Relaxed structures from a DFT study of these cases:
- an N dangling bond (backed by three Ga) with O in place of the N near the interface of Al2O3 on GaN(0001)
- an N dangling bond (backed by three Ga) near the interface of Al2O3 on GaN(0001)

They can include metastable forms and reference structures, such as a clean host or a free molecule. Learned potentials proposed many of the starting structures, and made any amorphous part.

A periodic cell (Al52Ga75H3N74O80), relaxed in r2SCAN:
284
Lattice="11.4785 0 0 -0.4415 11.47 0 -0.3313 -0.3754 23.6772" pbc="T T T"
N 7.86 5.5 0.043
N 0.792 10.091 0.04
N 8.726 2.446 0.108
N 2.53 4.003 0.081
N 10.954 4.784 0.127
N 0.34 1.685 0.189
N 4.751 6.262 0.17
N 6.962 8.568 0.154
N 3.918 9.381 0.19
N 1.689 7.065 0.251
N 10.045 7.834 0.293
N 9.138 10.891 0.286
O 6.544 0.169 0.383
Ga 5.17 1.475 0.678
Ga 2.166 2.191 0.702
Ga 7.357 3.74 0.678
Ga 2.544 10.627 0.748
Ga 10.472 3.004 0.767
Ga 4.319 4.461 0.751
Ga 1.227 5.242 0.802
Ga 9.577 6.004 0.805
Ga 6.556 6.755 0.774
Ga 3.488 7.577 0.818
Ga 0.343 8.357 0.834
Ga 5.674 9.83 0.838
Ga 10.96 11.337 0.798
Ga 8.298 0.732 0.864
Ga 8.686 9.083 0.891
N 5.183 1.446 2.67
N 2.113 2.201 2.672
N 10.503 2.972 2.718
N 7.398 3.729 2.677
N 4.31 4.49 2.713
N 1.23 5.264 2.743
N 6.533 6.788 2.733
N 2.542 10.623 2.711
N 10.954 11.374 2.739
N 8.295 0.694 2.789
N 9.614 6.015 2.755
N 3.439 7.564 2.754
N 0.356 8.331 2.768
N 8.725 9.091 2.812
N 5.65 9.85 2.773
Ga 3.432 0.937 3.347
Ga 5.642 3.217 3.338
Ga 6.509 0.186 3.361
Ga 0.354 1.698 3.359
Ga 8.73 2.487 3.377
Ga 2.551 3.976 3.36
Ga 10.944 4.749 3.387
Ga 7.842 5.499 3.363
Ga 4.764 6.274 3.358
Ga 1.675 7.044 3.394
Ga 10.061 7.803 3.393
Ga 6.959 8.567 3.413
Ga 3.869 9.357 3.378
Ga 0.797 10.112 3.404
Ga 9.182 10.884 3.406
N 6.519 0.181 5.315
N 3.424 0.934 5.306
N 0.349 1.691 5.317
N 8.742 2.47 5.332
N 5.645 3.224 5.297
N 2.542 3.981 5.319
N 10.944 4.746 5.341
N 7.85 5.515 5.315
N 4.76 6.289 5.312
N 1.666 7.04 5.342
N 10.065 7.805 5.343
N 3.867 9.355 5.327
N 0.785 10.104 5.347
N 6.969 8.585 5.354
N 9.187 10.879 5.351
Ga 5.188 1.445 5.95
Ga 4.316 4.498 5.928
Ga 11.393 -0.085 5.996
Ga 8.288 0.679 5.964
Ga 2.105 2.199 5.976
Ga 10.511 2.961 5.983
Ga 7.408 3.736 5.957
Ga 1.226 5.258 5.989
Ga 9.613 6.021 5.968
Ga 6.532 6.792 5.954
Ga 3.433 7.565 5.954
Ga 0.347 8.319 5.99
Ga 8.748 9.089 5.979
Ga 5.636 9.87 5.961
Ga 2.545 10.628 5.978
N 8.294 0.667 7.917
N 5.176 1.449 7.896
N 2.097 2.198 7.937
N 10.52 2.949 7.944
N 7.416 3.737 7.906
N 4.314 4.509 7.872
N 9.609 6.018 7.918
N 6.542 6.811 7.897
N 3.427 7.571 7.902
N 0.349 8.311 7.943
N 8.767 9.088 7.928
N 5.633 9.88 7.908
N 2.534 10.627 7.926
N -0.072 -0.097 7.951
N 1.218 5.258 7.96
Ga 8.738 2.449 8.544
Ga 5.635 3.232 8.507
Ga 2.572 3.976 8.544
Ga 4.769 6.298 8.491
Ga 6.979 8.615 8.517
Ga 3.865 9.362 8.542
Ga 6.512 0.201 8.558
Ga 3.424 0.93 8.585
Ga 0.351 1.667 8.632
Ga 10.906 4.746 8.581
Ga 7.844 5.526 8.56
Ga 1.678 7.054 8.578
Ga 10.068 7.785 8.588
Ga 0.792 10.081 8.616
Ga 9.195 10.878 8.58
N 5.632 3.254 10.432
N 4.782 6.321 10.412
N 6.99 8.665 10.448
N 6.488 0.25 10.505
N 3.4 0.925 10.541
N 8.741 2.451 10.482
N 2.601 3.975 10.505
N 7.816 5.533 10.522
N 10.071 7.752 10.542
N 3.854 9.375 10.482
N 9.218 10.886 10.527
N 0.347 1.635 10.629
N 10.877 4.743 10.556
N 1.698 7.029 10.562
N 0.803 10.019 10.58
Ga 1.225 5.216 11.005
Ga 10.476 2.927 11.144
Ga 7.393 3.719 11.051
Ga 4.378 4.558 11.07
Ga 6.512 6.869 11.071
Ga 3.49 7.587 11.088
Ga 8.775 9.109 11.092
Ga 5.634 9.922 11.061
Ga 8.28 0.668 11.18
Ga 5.147 1.522 11.172
Ga 2.125 2.213 11.206
Ga 2.539 10.612 11.209
Ga 9.536 6.02 11.276
Ga 0.341 8.237 11.255
Ga -0.51 11.271 11.3
H 8.312 0.611 12.713
O 1.103 5.034 12.837
O 6.585 7.387 12.835
O 4.789 1.943 12.946
O 7.318 3.373 12.876
O 4.774 4.783 12.912
O 3.88 7.509 12.89
O 9.076 8.966 12.923
O 5.338 9.997 12.877
O 1.836 2.459 13.045
O 10.396 3.007 13.082
O 9.035 6.134 13.135
O -0.247 10.712 13.096
O 2.559 10.839 13.093
O 0.227 7.859 13.164
Al 5.604 3.316 13.743
Al 8.142 7.676 13.662
Al 0.51 3.595 13.791
Al 5.296 8.383 13.807
Al 8.728 2.907 13.886
Al 4.027 6.067 13.919
Al 0.839 6.384 13.938
Al 4.17 10.895 13.937
Al 10.571 9.207 14.071
Al 1.134 11.147 14.307
Al 2.845 2.409 14.525
O 8.651 1.335 14.751
O -0.289 5.239 14.828
O 2.426 6.203 14.763
Al 9.341 5.74 14.914
O 6.967 8.624 14.853
O 5.532 0.474 15.01
O 4.117 3.611 14.992
O 4.252 9.422 14.973
O 5.083 6.858 15.061
O 9.651 7.628 15.104
O 0.415 0.792 15.172
O 3.04 0.753 15.22
O 6.647 2.983 15.228
O 8.977 4.02 15.185
O 0.713 9.635 15.236
O 9.442 10.249 15.218
Al 10.143 0.506 15.368
O 1.358 3.154 15.36
Al 7.021 1.179 15.591
O 7.53 5.946 15.651
Al 7.959 9.644 15.944
Al 6.501 7.321 16.125
Al 7.46 4.226 16.289
Al 4.496 0.845 16.498
Al 2.419 6.498 16.511
Al 0.623 1.981 16.633
Al -0.16 5.069 16.633
O 7.251 11.098 16.557
Al 4.343 3.972 16.723
Al 4.069 9.164 16.663
O 10.324 1.446 16.842
O 2.585 8.224 16.847
O 0.744 6.502 16.907
Al 0.977 9.111 16.894
O 9.729 5.83 16.964
Al 9.622 7.616 17.022
O 7.97 8.275 17.084
O 6.143 1.445 17.207
O 3.81 2.376 17.272
O 5.327 8.059 17.347
O 5.921 4.532 17.367
O 3.227 5.22 17.416
O 10.769 8.908 17.439
O -0.013 3.56 17.51
O 3.97 10.759 17.459
O 8.5 3.824 17.774
Al 9.555 2.462 18.029
Al 7.141 0.371 18.079
O 1.507 1.399 18.116
O 1.554 9.862 18.481
Al 9.056 5.366 18.699
O 8.49 1.191 18.758
Al 3.285 2.326 18.957
O 9.695 7.23 19.008
Al 5.069 7.681 19.061
Al 10.265 9.309 19.121
Al 1.528 -0.014 19.211
Al 5.887 4.642 19.196
O 5.901 10.796 19.248
O 2.125 3.683 19.349
O -0.634 11.026 19.313
Al 0.302 3.476 19.388
Al 2.925 5.324 19.376
O 4.644 6.017 19.424
O 3.742 8.813 19.421
O 8.675 10.127 19.353
Al 4.085 10.659 19.362
O 10.558 2.202 19.505
O 10.701 4.965 19.455
O 1.67 6.647 19.465
O 3.388 0.616 19.597
Al 9.856 0.504 19.681
O 4.79 3.283 19.663
O 7.53 5.21 19.708
Al 1.941 8.451 19.657
Al -0.198 6.672 19.821
O 6.494 8.095 19.936
Al 7.106 9.691 19.868
O 0.111 8.51 20.086
O 1.577 -0.271 21.144
O 6.739 2.128 21.307
O 0.533 3.626 21.316
O 3.039 5.14 21.306
O 3.963 10.623 21.307
O 9.319 0.633 21.414
Al 5.235 2.943 21.543
O 5.797 4.776 21.536
O 2.039 8.654 21.48
O 3.405 2.29 21.559
O 8.963 3.86 21.589
Al 7.597 5.128 21.649
O 10.782 6.323 21.563
O 7.242 9.751 21.633
Al 3.172 0.46 21.672
O 8.015 6.92 21.733
O 4.827 7.647 21.749
O 10.021 9.271 21.748
Al 0.472 9.597 21.767
Al 8.339 2.132 21.892
Al 2.233 3.645 21.868
Al 10.605 4.523 21.92
Al 6.628 8.074 21.887
Al 4.473 5.901 21.983
Al 3.669 9.016 22.009
Al 9.623 7.531 22.143
Al 8.748 10.482 22.143
H -0.012 1.288 22.844
H 1.353 6.717 22.908
N 3.112 0.504 23.653
N 5.272 2.847 23.65

A periodic cell (Al52Ga75H3N74O80, charge +2), relaxed in r2SCAN:
284
Lattice="11.4785 0 0 -0.4415 11.47 0 -0.3313 -0.3754 23.6772" pbc="T T T"
N 0.787 10.094 0.044
N 8.717 2.452 0.111
N 2.523 4.007 0.075
N 10.944 4.789 0.121
N 7.853 5.503 0.051
N 0.332 1.69 0.188
N 4.746 6.266 0.171
N 6.957 8.571 0.159
N 3.912 9.384 0.187
N 1.683 7.069 0.252
N 10.037 7.839 0.299
N 9.131 10.898 0.288
O 6.536 0.173 0.398
Ga 5.162 1.479 0.666
Ga 2.16 2.195 0.688
Ga 7.346 3.745 0.669
Ga 4.309 4.466 0.739
Ga 2.537 10.632 0.736
Ga 10.465 3.011 0.754
Ga 1.219 5.245 0.787
Ga 9.57 6.01 0.796
Ga 6.548 6.76 0.767
Ga 3.482 7.583 0.807
Ga 0.336 8.362 0.826
Ga 5.666 9.834 0.828
Ga 10.953 11.341 0.789
Ga 8.291 0.737 0.856
Ga 8.678 9.09 0.884
N 5.177 1.448 2.672
N 2.108 2.202 2.669
N 10.5 2.974 2.716
N 7.394 3.731 2.68
N 4.304 4.492 2.711
N 1.226 5.265 2.739
N 6.529 6.79 2.734
N 2.538 10.623 2.71
N 10.951 11.376 2.74
N 8.292 0.697 2.79
N 9.612 6.017 2.755
N 3.435 7.565 2.752
N 0.353 8.331 2.769
N 8.722 9.094 2.814
N 5.646 9.85 2.772
Ga 3.429 0.936 3.339
Ga 5.639 3.216 3.329
Ga 6.506 0.187 3.351
Ga 0.352 1.698 3.352
Ga 8.729 2.488 3.371
Ga 2.547 3.974 3.352
Ga 10.943 4.749 3.38
Ga 7.842 5.499 3.356
Ga 4.762 6.272 3.35
Ga 1.672 7.042 3.387
Ga 10.059 7.803 3.387
Ga 6.957 8.567 3.406
Ga 3.867 9.356 3.37
Ga 0.794 10.112 3.398
Ga 9.181 10.886 3.4
N 6.517 0.183 5.312
N 3.42 0.936 5.303
N 0.345 1.693 5.316
N 8.741 2.472 5.329
N 5.642 3.226 5.294
N 2.537 3.983 5.316
N 10.942 4.748 5.339
N 7.848 5.517 5.312
N 4.757 6.29 5.308
N 1.662 7.041 5.34
N 10.062 7.807 5.341
N 3.863 9.356 5.324
N 0.781 10.106 5.346
N 6.966 8.588 5.351
N 9.185 10.881 5.35
Ga 5.182 1.449 5.945
Ga 4.309 4.502 5.926
Ga 11.388 -0.08 5.997
Ga 8.283 0.685 5.961
Ga 2.099 2.203 5.976
Ga 10.507 2.965 5.984
Ga 7.403 3.741 5.953
Ga 1.221 5.261 5.99
Ga 9.608 6.026 5.969
Ga 6.526 6.797 5.952
Ga 3.427 7.568 5.953
Ga 0.341 8.323 5.991
Ga 8.744 9.094 5.978
Ga 5.63 9.874 5.957
Ga 2.539 10.632 5.977
N 8.297 0.664 7.913
N 5.176 1.446 7.89
N 2.098 2.197 7.935
N 10.524 2.947 7.943
N 7.419 3.735 7.899
N 4.314 4.508 7.867
N 9.611 6.017 7.917
N 6.544 6.809 7.893
N 3.427 7.569 7.899
N 0.349 8.308 7.942
N 8.769 9.086 7.926
N 5.633 9.878 7.903
N 2.533 10.625 7.923
N -0.069 -0.099 7.951
N 1.219 5.256 7.958
Ga 8.743 2.446 8.549
Ga 5.64 3.228 8.506
Ga 4.773 6.294 8.496
Ga 6.983 8.61 8.523
Ga 3.867 9.356 8.546
Ga 6.516 0.197 8.558
Ga 3.428 0.925 8.592
Ga 0.355 1.664 8.645
Ga 2.576 3.973 8.553
Ga 10.91 4.742 8.591
Ga 7.849 5.522 8.567
Ga 1.681 7.049 8.586
Ga 10.071 7.78 8.599
Ga 0.794 10.076 8.627
Ga 9.2 10.874 8.587
N 5.636 3.253 10.424
N 4.786 6.318 10.41
N 6.991 8.666 10.446
N 6.494 0.247 10.496
N 3.402 0.923 10.538
N 8.746 2.445 10.48
N 2.605 3.974 10.506
N 7.818 5.532 10.52
N 10.073 7.748 10.544
N 3.855 9.373 10.477
N 9.227 10.881 10.527
N 0.351 1.633 10.631
N 10.877 4.741 10.556
N 1.7 7.028 10.559
N 0.805 10.014 10.582
Ga 1.224 5.216 11.019
Ga 7.394 3.72 11.059
Ga 4.378 4.556 11.082
Ga 6.512 6.869 11.087
Ga 3.488 7.588 11.101
Ga 8.773 9.11 11.11
Ga 5.632 9.924 11.074
Ga 8.28 0.669 11.187
Ga 5.149 1.523 11.174
Ga 2.127 2.214 11.226
Ga 10.476 2.928 11.162
Ga 2.538 10.612 11.225
Ga 9.536 6.02 11.298
Ga 0.339 8.237 11.277
Ga -0.508 11.274 11.322
H 8.324 0.574 12.718
O 1.102 5.04 12.841
O 6.593 7.396 12.837
O 4.796 1.944 12.933
O 7.32 3.364 12.869
O 4.786 4.786 12.908
O 3.89 7.509 12.889
O 9.082 8.964 12.926
O 5.332 10.005 12.878
O 1.834 2.465 13.05
O 10.392 3.012 13.082
O 9.038 6.132 13.137
O -0.244 10.716 13.1
O 2.555 10.835 13.091
O 0.23 7.857 13.164
Al 8.148 7.678 13.684
Al 5.604 3.311 13.751
Al 0.502 3.607 13.807
Al 5.301 8.392 13.821
Al 8.723 2.912 13.9
Al 4.037 6.067 13.924
Al 4.162 10.905 13.949
Al 0.845 6.387 13.955
Al 10.572 9.207 14.095
Al 1.135 11.145 14.327
Al 2.832 2.409 14.542
O 8.652 1.33 14.738
O -0.283 5.232 14.83
O 2.438 6.2 14.761
Al 9.346 5.741 14.927
O 6.967 8.633 14.856
O 5.535 0.487 15.006
O 4.118 3.609 14.984
O 4.254 9.431 14.975
O 5.09 6.866 15.061
O 9.649 7.632 15.101
O 3.047 0.742 15.207
O 0.418 0.788 15.193
O 6.659 2.987 15.219
O 8.979 4.024 15.192
O 0.705 9.621 15.233
O 9.439 10.255 15.221
Al 10.143 0.513 15.38
O 1.356 3.153 15.364
Al 7.026 1.181 15.594
O 7.535 5.956 15.646
Al 7.956 9.654 15.951
Al 6.504 7.328 16.135
Al 7.457 4.235 16.288
Al 4.502 0.851 16.5
Al 2.429 6.513 16.507
Al 0.616 1.999 16.648
Al -0.146 5.094 16.64
O 7.252 11.11 16.563
Al 4.332 3.978 16.719
Al 4.074 9.176 16.668
O 10.314 1.483 16.837
O 2.597 8.232 16.848
O 0.741 6.553 16.861
Al 0.971 9.082 16.893
O 9.735 5.836 16.964
Al 9.615 7.62 17.031
O 7.966 8.281 17.085
O 6.142 1.458 17.205
O 3.799 2.379 17.258
O 5.911 4.544 17.353
O 3.211 5.221 17.416
O 5.327 8.066 17.351
O 10.756 8.916 17.439
O 0.016 3.591 17.52
O 3.972 10.77 17.463
O 8.49 3.838 17.777
Al 9.527 2.467 18.039
Al 7.13 0.379 18.084
O 1.511 1.416 18.128
O 1.546 9.858 18.477
Al 9.05 5.373 18.704
O 8.478 1.194 18.769
Al 3.258 2.322 18.939
O 9.687 7.228 19.009
Al 5.064 7.687 19.064
Al 10.264 9.326 19.116
Al 1.526 -0.015 19.207
Al 5.876 4.647 19.179
O 5.896 10.801 19.253
O -0.637 11.041 19.306
Al 0.296 3.481 19.391
O 2.122 3.687 19.373
Al 2.914 5.331 19.375
O 4.636 6.021 19.426
O 3.738 8.818 19.434
O 8.675 10.134 19.373
Al 4.083 10.664 19.366
O 10.546 2.212 19.501
O 10.685 4.967 19.482
O 1.652 6.652 19.453
O 3.382 0.618 19.603
Al 9.852 0.513 19.686
O 4.783 3.286 19.652
O 7.515 5.216 19.707
Al 1.933 8.455 19.656
Al -0.21 6.681 19.83
O 6.489 8.1 19.941
Al 7.101 9.698 19.872
O 0.099 8.521 20.091
O 1.57 -0.271 21.146
O 6.723 2.12 21.32
O 0.521 3.62 21.323
O 3.025 5.154 21.309
O 3.961 10.63 21.314
O 9.317 0.643 21.422
Al 5.221 2.946 21.514
O 5.787 4.773 21.546
O 2.029 8.651 21.483
O 3.406 2.295 21.567
O 8.946 3.864 21.592
Al 7.584 5.132 21.632
O 10.779 6.335 21.575
O 7.233 9.755 21.642
Al 3.166 0.465 21.658
O 8.007 6.92 21.741
Al 2.226 3.648 21.846
O 4.823 7.649 21.758
O 10.016 9.276 21.764
Al 0.464 9.598 21.758
Al 8.329 2.136 21.885
Al 10.593 4.53 21.898
Al 6.621 8.077 21.879
Al 4.467 5.905 21.973
Al 3.662 9.018 21.995
Al 9.614 7.538 22.142
Al 8.742 10.488 22.137
H -0.021 1.292 22.843
H 1.347 6.723 22.907
N 3.105 0.508 23.654
N 5.265 2.85 23.659

A periodic cell (Al52Ga75H3N74O80, charge +1, net moment 1 μB), relaxed in r2SCAN:
284
Lattice="11.4785 0 0 -0.4415 11.47 0 -0.3313 -0.3754 23.6772" pbc="T T T"
N 7.858 5.5 0.045
N 0.792 10.091 0.04
N 8.724 2.447 0.107
N 2.528 4.004 0.077
N 10.951 4.785 0.123
N 0.338 1.686 0.187
N 4.75 6.262 0.169
N 6.961 8.568 0.155
N 3.917 9.381 0.187
N 1.688 7.066 0.25
N 10.042 7.835 0.295
N 9.136 10.893 0.286
O 6.541 0.169 0.39
Ga 5.168 1.476 0.67
Ga 2.165 2.192 0.693
Ga 7.353 3.741 0.671
Ga 4.316 4.461 0.743
Ga 2.543 10.628 0.74
Ga 10.47 3.006 0.758
Ga 1.225 5.242 0.793
Ga 9.575 6.005 0.798
Ga 6.554 6.755 0.768
Ga 3.487 7.578 0.81
Ga 0.341 8.358 0.827
Ga 5.672 9.83 0.831
Ga 10.959 11.337 0.791
Ga 8.297 0.733 0.858
Ga 8.684 9.085 0.885
N 5.181 1.446 2.67
N 2.112 2.201 2.669
N 10.503 2.972 2.716
N 7.398 3.729 2.677
N 4.309 4.49 2.711
N 1.23 5.263 2.74
N 6.532 6.787 2.732
N 2.541 10.622 2.709
N 10.954 11.374 2.738
N 8.295 0.694 2.788
N 9.614 6.015 2.754
N 3.438 7.564 2.752
N 0.356 8.33 2.767
N 8.725 9.091 2.811
N 5.649 9.849 2.772
Ga 3.432 0.936 3.34
Ga 5.642 3.215 3.331
Ga 6.509 0.185 3.352
Ga 0.355 1.697 3.353
Ga 8.731 2.486 3.371
Ga 2.551 3.974 3.353
Ga 10.945 4.748 3.381
Ga 7.843 5.498 3.357
Ga 4.764 6.272 3.351
Ga 1.675 7.042 3.388
Ga 10.062 7.801 3.387
Ga 6.96 8.566 3.407
Ga 3.87 9.355 3.371
Ga 0.797 10.111 3.398
Ga 9.183 10.883 3.4
N 6.519 0.181 5.312
N 3.423 0.934 5.303
N 0.348 1.691 5.315
N 8.742 2.47 5.328
N 5.645 3.224 5.294
N 2.54 3.981 5.316
N 10.944 4.746 5.338
N 7.85 5.515 5.312
N 4.76 6.289 5.309
N 1.665 7.04 5.339
N 10.064 7.805 5.34
N 3.866 9.355 5.324
N 0.784 10.104 5.344
N 9.187 10.879 5.349
N 6.969 8.586 5.35
Ga 5.186 1.446 5.945
Ga 4.313 4.499 5.925
Ga 11.391 -0.083 5.994
Ga 8.287 0.681 5.96
Ga 2.103 2.2 5.974
Ga 10.51 2.962 5.981
Ga 7.407 3.738 5.953
Ga 1.224 5.259 5.987
Ga 9.611 6.023 5.966
Ga 6.53 6.794 5.951
Ga 3.431 7.566 5.952
Ga 0.344 8.32 5.988
Ga 8.747 9.091 5.976
Ga 5.634 9.871 5.957
Ga 2.543 10.629 5.975
N -0.07 -0.099 7.949
N 8.296 0.665 7.912
N 5.177 1.447 7.891
N 2.098 2.196 7.934
N 10.523 2.947 7.941
N 7.418 3.735 7.901
N 4.315 4.508 7.868
N 9.61 6.017 7.915
N 6.544 6.809 7.893
N 3.428 7.569 7.899
N 0.35 8.308 7.94
N 8.769 9.086 7.924
N 5.634 9.878 7.903
N 2.534 10.625 7.923
N 1.219 5.256 7.957
Ga 8.742 2.446 8.546
Ga 5.639 3.229 8.505
Ga 2.575 3.973 8.548
Ga 4.773 6.295 8.492
Ga 6.982 8.611 8.519
Ga 3.867 9.357 8.543
Ga 6.516 0.198 8.557
Ga 3.427 0.926 8.588
Ga 0.354 1.664 8.638
Ga 10.909 4.743 8.585
Ga 7.848 5.523 8.563
Ga 1.68 7.05 8.581
Ga 10.07 7.782 8.592
Ga 0.793 10.077 8.62
Ga 9.199 10.875 8.583
N 5.635 3.253 10.426
N 4.784 6.319 10.41
N 6.991 8.665 10.445
N 6.491 0.248 10.499
N 3.402 0.923 10.537
N 8.744 2.447 10.48
N 2.604 3.973 10.504
N 7.817 5.532 10.519
N 10.072 7.75 10.541
N 3.855 9.373 10.477
N 9.223 10.883 10.525
N 0.35 1.633 10.627
N 10.878 4.742 10.554
N 1.7 7.027 10.558
N 0.804 10.015 10.579
Ga 1.226 5.215 11.011
Ga 7.394 3.718 11.054
Ga 4.379 4.556 11.075
Ga 6.512 6.868 11.078
Ga 3.49 7.586 11.093
Ga 8.774 9.11 11.1
Ga 5.633 9.923 11.067
Ga 8.281 0.668 11.184
Ga 5.149 1.521 11.172
Ga 2.126 2.212 11.214
Ga 10.477 2.927 11.152
Ga 2.539 10.611 11.215
Ga 9.537 6.019 11.286
Ga 0.34 8.236 11.264
Ga -0.509 11.271 11.309
H 8.315 0.593 12.715
O 1.104 5.036 12.837
O 6.59 7.392 12.834
O 4.793 1.943 12.938
O 7.32 3.367 12.871
O 4.782 4.784 12.908
O 3.886 7.509 12.887
O 9.08 8.964 12.922
O 5.334 10.002 12.876
O 1.836 2.46 13.045
O 10.396 3.008 13.08
O 9.037 6.133 13.134
O -0.245 10.713 13.096
O 2.557 10.835 13.089
O 0.23 7.856 13.161
Al 5.606 3.312 13.746
Al 8.146 7.676 13.672
Al 0.508 3.6 13.798
Al 5.299 8.389 13.813
Al 8.727 2.908 13.892
Al 4.034 6.067 13.919
Al 0.843 6.384 13.945
Al 4.165 10.903 13.943
Al 10.572 9.205 14.082
Al 1.135 11.143 14.315
Al 2.842 2.406 14.53
O 8.655 1.333 14.744
O -0.284 5.234 14.828
O 2.435 6.2 14.759
Al 9.345 5.74 14.919
O 6.968 8.629 14.853
O 5.538 0.48 15.007
O 4.12 3.608 14.986
O 4.253 9.427 14.973
O 5.088 6.863 15.059
O 9.651 7.63 15.1
O 3.049 0.744 15.208
O 0.42 0.787 15.182
O 6.656 2.984 15.222
O 8.979 4.022 15.187
O 0.71 9.624 15.231
O 9.442 10.252 15.218
Al 10.146 0.509 15.373
O 1.361 3.15 15.359
Al 7.027 1.179 15.591
O 7.534 5.951 15.646
Al 7.959 9.649 15.946
Al 6.504 7.325 16.128
Al 7.46 4.23 16.287
Al 4.503 0.847 16.498
Al 2.427 6.505 16.506
Al 0.623 1.99 16.639
Al -0.151 5.083 16.636
O 7.254 11.104 16.559
Al 4.339 3.974 16.719
Al 4.074 9.17 16.664
O 10.322 1.465 16.838
O 2.594 8.227 16.845
O 0.744 6.532 16.877
Al 0.975 9.092 16.891
O 9.733 5.833 16.962
Al 9.619 7.618 17.025
O 7.969 8.277 17.082
O 6.146 1.451 17.205
O 3.806 2.376 17.263
O 5.329 8.062 17.347
O 5.917 4.537 17.358
O 3.22 5.219 17.413
O 10.763 8.912 17.437
O 0.007 3.576 17.512
O 3.975 10.764 17.46
O 8.498 3.831 17.773
Al 9.543 2.463 18.032
Al 7.138 0.375 18.081
O 1.512 1.407 18.121
O 1.551 9.858 18.476
Al 9.055 5.369 18.7
O 8.487 1.191 18.762
Al 3.273 2.323 18.945
O 9.692 7.229 19.006
Al 5.068 7.683 19.061
Al 10.267 9.317 19.117
Al 1.53 -0.016 19.207
Al 5.883 4.643 19.187
O 5.901 10.798 19.249
O -0.633 11.033 19.308
Al 0.301 3.479 19.387
O 2.126 3.684 19.359
Al 2.921 5.326 19.374
O 4.641 6.018 19.422
O 3.742 8.815 19.425
O 8.677 10.13 19.361
Al 4.086 10.66 19.363
O 10.555 2.207 19.501
O 10.696 4.966 19.464
O 1.663 6.648 19.456
O 3.387 0.615 19.599
Al 9.857 0.508 19.682
O 4.788 3.283 19.655
O 7.524 5.212 19.705
Al 1.939 8.452 19.654
Al -0.203 6.676 19.824
O 6.494 8.097 19.937
Al 7.106 9.694 19.869
O 0.107 8.514 20.087
O 1.576 -0.273 21.143
O 6.734 2.124 21.31
O 0.529 3.623 21.317
O 3.034 5.146 21.306
O 3.964 10.625 21.31
O 9.32 0.636 21.416
Al 5.231 2.943 21.527
O 5.794 4.773 21.538
O 2.036 8.651 21.48
O 3.407 2.291 21.562
O 8.957 3.861 21.589
Al 7.592 5.128 21.639
O 10.782 6.327 21.567
O 7.24 9.752 21.636
Al 3.171 0.461 21.664
O 8.013 6.918 21.735
O 4.827 7.647 21.752
O 10.02 9.272 21.755
Al 0.47 9.596 21.761
Al 8.336 2.133 21.887
Al 2.231 3.645 21.856
Al 10.601 4.525 21.91
Al 6.626 8.075 21.882
Al 4.472 5.901 21.977
Al 3.667 9.016 22.001
Al 9.62 7.533 22.142
Al 8.747 10.484 22.139
H -0.015 1.288 22.842
H 1.352 6.718 22.907
N 3.11 0.505 23.652
N 5.27 2.847 23.653
